Calculations on an In atom (bonded to 5 O; 3.03 Å from the defect) at interstitial H (charge +1; as a hydroxyl; nearest metals In at 2.6 Å, In at 2.6 Å, In at 2.7 Å, Zn at 2.8 Å and Zn at 2.9 Å) in a-In-Zn-O (cation ratio In:Zn = 2:1) with HSE06 on r2SCAN geometries (remark: such values missed their lab check, which had only other elements; a learned potential made the glass) yield a ¹¹⁵In NQCC (C_Q) of 97 MHz.
Calculations on an In atom (bonded to 6 O; 4.00 Å from the defect) at an O vacancy holding one H (charge -1; as H on metal; the missing O was bonded to 2 In, 1 Ga and 1 Zn; nearest metals Zn at 2.0 Å, Ga at 2.1 Å, In at 2.3 Å, In at 2.5 Å and In at 3.2 Å) in amorphous phase of In-Ga-Zn-O with 3:1:1 cation stoichiometry with HSE06 on r2SCAN geometries (remark: such values missed their lab check, which had only other elements; a learned potential made the glass; it may ionize in a larger cell; metals trap two of the electrons, and in HSE06 such forms are almost never as stable as charge +1; the sign means little, as η is near 1) yield a ¹¹⁵In NQCC (C_Q) of -292 MHz.
Calculations on an In atom (bonded to 5 O; to 6 O without the defect; 2.54 Å from the defect) at an O vacancy (charge +2; the missing O was bonded to 3 In; nearest metals In at 2.3 Å, In at 2.5 Å, In at 2.8 Å, In at 3.0 Å and In at 3.1 Å) in amorphous phase of In-Ga-Zn-O with 4:1:1 cation stoichiometry with HSE06 on r2SCAN geometries (remark: such values missed their lab check, which had only other elements; a learned potential made the glass) yield a ¹¹⁵In NQCC (C_Q) of 135 MHz.
Calculations on an In atom (bonded to 6 O at 2.08 to 2.65 Å) in amorphous In-Ga oxide (In:Ga = 1:5) (defect-free, quenched sample 3) with DFT-r2SCAN (remark: such values missed their lab check, which had only other elements; a learned potential made the glass) yield a ¹¹⁵In NQCC (C_Q) of -246 MHz and an EFG asymmetry parameter η of 0.29.
Calculations on an In atom (bonded to 5 O; to 6 O without the defect; 3.84 Å from the defect) at interstitial H (charge -1; as a hydroxyl; nearest metals In at 2.6 Å, Ga at 2.6 Å, In at 2.6 Å, In at 2.6 Å and Ga at 2.9 Å) in amorphous In-Ga-Zn oxide (In:Ga:Zn = 3:2:1) with HSE06 on r2SCAN geometries (remark: such values missed their lab check, which had only other elements; a learned potential made the glass; it may ionize in a larger cell; metals trap two of the electrons, and in HSE06 such forms are almost never as stable as charge +1) yield a ¹¹⁵In NQCC (C_Q) of 292 MHz.
With HSE06 on r2SCAN geometries, we obtain for an In atom (bonded to 5 O at 2.05 to 2.29 Å) in a-In-Zn-O (cation ratio In:Zn = 5:1) (defect-free, quenched sample 3) (remark: such values missed their lab check, which had only other elements; a learned potential made the glass) a ¹¹⁵In NQCC (C_Q) of -173 MHz.
With HSE06 on r2SCAN geometries, we obtain for an In atom (bonded to 5 O; 3.51 Å from the defect) at an O vacancy (charge 0; the missing O was bonded to 1 In and 3 Zn; nearest metals Zn at 1.7 Å, Zn at 1.8 Å, In at 2.2 Å, Zn at 2.7 Å and In at 3.0 Å) in a-In-Zn-O (cation ratio In:Zn = 1:2) (remark: such values missed their lab check, which had only other elements; a learned potential made the glass; it may ionize in a larger cell; includes a lasting rearrangement of the glass) a ¹¹⁵In NQCC (C_Q) of -291 MHz.
Calculations on an In atom (bonded to 6 O; 2.78 Å from the defect) at interstitial H (charge -1; as a hydroxyl; nearest metals Zn at 2.2 Å, In at 2.4 Å, In at 2.6 Å, In at 2.8 Å and Ga at 3.3 Å) in amorphous In-Ga-Zn oxide (In:Ga:Zn = 2:3:1) with DFT-r2SCAN (remark: such values missed their lab check, which had only other elements; a learned potential made the glass; metals trap two of the electrons, and in HSE06 such forms are almost never as stable as charge +1) yield a ¹¹⁵In NQCC (C_Q) of -382 MHz and an EFG asymmetry parameter η of 0.21.
With DFT-r2SCAN, we obtain for an In atom (bonded to 6 O; 3.63 Å from the defect) at interstitial H (charge -1; as a hydroxyl; nearest metals Zn at 2.4 Å, In at 2.4 Å, Zn at 2.4 Å, In at 2.5 Å and Zn at 2.9 Å) in amorphous phase of In-Ga-Zn-O with 5:1:6 cation stoichiometry (remark: such values missed their lab check, which had only other elements; a learned potential made the glass; the structure isn't a minimum in HSE06; it may ionize in a larger cell; metals trap two of the electrons, and in HSE06 such forms are almost never as stable as charge +1) a ¹¹⁵In NQCC (C_Q) of -138 MHz and an EFG asymmetry parameter η of 0.33.
Calculations on an In atom (bonded to 6 O at 2.10 to 2.44 Å) in amorphous phase of In-Ga-Zn-O with 10:1:1 cation stoichiometry (defect-free, quenched sample 7) with DFT-r2SCAN (remark: such values missed their lab check, which had only other elements; a learned potential made the glass; the sign means little, as η is near 1) yield a ¹¹⁵In NQCC (C_Q) of 139 MHz and an EFG asymmetry parameter η of 0.92.
Calculations on an In atom (with a share of the trapped electrons; neighbours O at 2.18, 2.22, 2.37 and 2.41 Å; nearest metal Zn at 2.70 Å; 1.45 Å from the defect) at an O vacancy with one H 3.0 Å away (charge -1; as H on metal; the missing O was bonded to 1 In and 2 Zn; the metals nearest to the vacant site are In at 1.5 Å, Zn at 1.7 Å, Zn at 2.6 Å, Ga at 3.1 Å and Zn at 3.1 Å) in amorphous phase of In-Ga-Zn-O with 1:1:4 cation stoichiometry with HSE06 on r2SCAN geometries (remark: such values missed their lab check, which had only other elements; a learned potential made the glass; metals trap two of the electrons, and in HSE06 such forms are almost never as stable as charge +1) yield a ¹¹⁵In NQCC (C_Q) of -233 MHz and an EFG asymmetry parameter η of 0.43.
With HSE06 on r2SCAN geometries, we obtain for an In atom (bonded to 5 O and 1 H; to 5 O without the defect; 1.88 Å from the defect) at interstitial H (charge -1; as H on metal; nearest metals In at 1.8 Å, In at 1.9 Å, In at 3.0 Å, In at 3.1 Å and In at 3.1 Å) in amorphous In-Ga oxide (In:Ga = 3:1) (remark: such values missed their lab check, which had only other elements; a learned potential made the glass; usually not the lowest form at this charge) a ¹¹⁵In NQCC (C_Q) of -247 MHz.
With LAK on r2SCAN geometries, we obtain for an In atom (with a share of the trapped electrons; neighbours O at 2.05, 2.16, 2.40 and 2.50 Å; nearest metal In at 2.78 Å; 4.28 Å from the defect) at interstitial H (charge -1; as a hydroxyl; nearest metals Ga at 2.4 Å, Ga at 2.6 Å, In at 2.6 Å, Ga at 2.7 Å and In at 3.0 Å) in a-In-Ga-O (cation ratio In:Ga = 1:2) (remark: such values missed their lab check, which had only other elements; a learned potential made the glass; metals trap two of the electrons, and in HSE06 such forms are almost never as stable as charge +1) a ¹¹⁵In NQCC (C_Q) of -489 MHz and an EFG asymmetry parameter η of 0.41.
Calculations on an In atom (bonded to 5 O at 2.10 to 2.20 Å) in a-In-Zn-O (cation ratio In:Zn = 1:3) (defect-free, quenched sample 7) with DFT-r2SCAN (remark: such values missed their lab check, which had only other elements; a learned potential made the glass) yield a ¹¹⁵In NQCC (C_Q) of -85 MHz and an EFG asymmetry parameter η of 0.33.
Calculations on an In atom (bonded to 5 O; 2.29 Å from the defect) at an O vacancy (charge +2; the missing O was bonded to 4 In; nearest metals In at 2.2 Å, In at 2.3 Å, In at 2.3 Å, In at 2.5 Å and In at 3.6 Å) in a-In-Ga-O (cation ratio In:Ga = 2:1) with LAK on r2SCAN geometries (remark: such values missed their lab check, which had only other elements; a learned potential made the glass) yield a ¹¹⁵In NQCC (C_Q) of 106 MHz.
Calculations on an In atom (bonded to 6 O at 2.11 to 2.25 Å) in amorphous phase of In-Ga-Zn-O with 2:1:1 cation stoichiometry (defect-free, quenched sample 8) with DFT-r2SCAN (remark: such values missed their lab check, which had only other elements; a learned potential made the glass) yield a ¹¹⁵In NQCC (C_Q) of 102 MHz and an EFG asymmetry parameter η of 0.88.
With LAK on r2SCAN geometries, we obtain for an In atom (bonded to 6 O; 2.36 Å from the defect) at an O vacancy (charge +2; the missing O was bonded to 3 In and 1 Ga; nearest metals In at 2.4 Å, In at 2.4 Å, Ga at 2.5 Å, In at 2.6 Å and Ga at 3.1 Å) in a-In-Ga-O (cation ratio In:Ga = 1:1) (remark: such values missed their lab check, which had only other elements; a learned potential made the glass; includes a lasting rearrangement of the glass; the sign means little, as η is near 1) a ¹¹⁵In NQCC (C_Q) of 326 MHz.
Calculations on an In atom (bonded to 7 O; to 6 O without the defect; 2.78 Å from the defect) at interstitial H (charge +1; as a hydroxyl; nearest metals Zn at 2.4 Å, In at 2.7 Å, In at 2.8 Å, Zn at 2.9 Å and Ga at 3.2 Å) in amorphous In-Ga-Zn oxide (In:Ga:Zn = 1:4:1) with LAK on r2SCAN geometries (remark: such values missed their lab check, which had only other elements; a learned potential made the glass) yield a ¹¹⁵In NQCC (C_Q) of -306 MHz.
Calculations on an In atom (bonded to 4 O and 1 H; to 5 O without the defect; 2.13 Å from the defect) at an O vacancy holding one H (charge +1; as H on metal; the missing O was bonded to 2 In and 1 Zn; nearest metals In at 2.0 Å, Zn at 2.1 Å, In at 2.1 Å, Zn at 2.9 Å and Ga at 3.6 Å) in amorphous phase of In-Ga-Zn-O with 2:1:2 cation stoichiometry with LAK on r2SCAN geometries (remark: such values missed their lab check, which had only other elements; a learned potential made the glass; the sign means little, as η is near 1) yield a ¹¹⁵In NQCC (C_Q) of 219 MHz.
Calculations on an In atom (with a share of the trapped electrons; neighbours O at 2.14, 2.18, 2.25 and 2.38 Å; nearest metal In at 3.00 Å; 1.71 Å from the defect) at an O vacancy with one H 2.2 Å away (charge -1; as H on metal; the missing O was bonded to 2 In and 1 Zn; the metals nearest to the vacant site are Zn at 1.7 Å, In at 1.7 Å, In at 1.9 Å, Zn at 3.1 Å and Zn at 3.5 Å) in a-In-Zn-O (cation ratio In:Zn = 1:1) with HSE06 on r2SCAN geometries (remark: such values missed their lab check, which had only other elements; a learned potential made the glass; it may ionize in a larger cell; metals trap two of the electrons, and in HSE06 such forms are almost never as stable as charge +1) yield a ¹¹⁵In NQCC (C_Q) of -242 MHz and an EFG asymmetry parameter η of 0.42.
Calculations on an In atom (bonded to 6 O; to 5 O without the defect; 3.89 Å from the defect) at interstitial H (charge +1; as a hydroxyl; nearest metals Zn at 2.5 Å, Zn at 2.5 Å, Zn at 2.6 Å, In at 2.7 Å and In at 3.2 Å) in amorphous phase of In-Ga-Zn-O with 2:1:3 cation stoichiometry with LAK on r2SCAN geometries (remark: such values missed their lab check, which had only other elements; a learned potential made the glass; includes a lasting rearrangement of the glass) yield a ¹¹⁵In NQCC (C_Q) of 93 MHz.
With DFT-r2SCAN, we obtain for an In atom (bonded to 5 O; 3.75 Å from the defect) at an O vacancy holding one H (charge +1; as H on metal; the missing O was bonded to 4 In; nearest metals In at 2.0 Å, In at 2.1 Å, In at 2.2 Å, In at 2.9 Å and In at 3.5 Å) in amorphous In2O3 (remark: such values missed their lab check, which had only other elements; a learned potential made the glass) a ¹¹⁵In NQCC (C_Q) of 110 MHz and an EFG asymmetry parameter η of 0.50.
Calculations on an In atom (with a share of the trapped electrons; neighbours O at 2.15, 2.20, 2.31 and 2.61 Å; nearest metal In at 2.87 Å; 5.34 Å from the defect) at interstitial H (charge -1; as a hydroxyl; nearest metals Ga at 2.4 Å, Zn at 2.5 Å, In at 2.6 Å, Zn at 2.8 Å and Zn at 2.8 Å) in amorphous In-Ga-Zn oxide (In:Ga:Zn = 1:3:2) with HSE06 on r2SCAN geometries (remark: such values missed their lab check, which had only other elements; a learned potential made the glass; metals trap two of the electrons, and in HSE06 such forms are almost never as stable as charge +1) yield a ¹¹⁵In NQCC (C_Q) of -429 MHz and an EFG asymmetry parameter η of 0.45.
With DFT-r2SCAN, we obtain for an In atom (bonded to 5 O; 3.85 Å from the defect) at an O vacancy with one H 4.1 Å away (charge +1; as H on metal; the missing O was bonded to 2 Ga and 1 Zn; the metals nearest to the vacant site are Zn at 2.0 Å, Ga at 2.5 Å, Ga at 3.3 Å, In at 3.6 Å and In at 3.7 Å) in a-InGaZnO4 at a low density of 4.75 g/cm³ (remark: such values missed their lab check, which had only other elements; a learned potential made the glass; includes a lasting rearrangement of the glass) a ¹¹⁵In NQCC (C_Q) of 209 MHz and an EFG asymmetry parameter η of 0.80.
With DFT-r2SCAN, we obtain for an In atom (bonded to 5 O; 2.73 Å from the defect) at interstitial H (charge +1; as a hydroxyl; nearest metals Zn at 2.4 Å, Zn at 2.5 Å, Zn at 2.5 Å, Zn at 2.6 Å and In at 2.7 Å) in a-In-Zn-O (cation ratio In:Zn = 1:5) (remark: such values missed their lab check, which had only other elements; a learned potential made the glass) a ¹¹⁵In NQCC (C_Q) of 115 MHz and an EFG asymmetry parameter η of 0.43.
With DFT-r2SCAN, we obtain for an In atom (bonded to 6 O at 2.15 to 2.28 Å) in amorphous In-Ga-Zn oxide (In:Ga:Zn = 1:3:6) (defect-free, quenched sample 5) (remark: such values missed their lab check, which had only other elements; a learned potential made the glass) a ¹¹⁵In NQCC (C_Q) of 115 MHz and an EFG asymmetry parameter η of 0.52.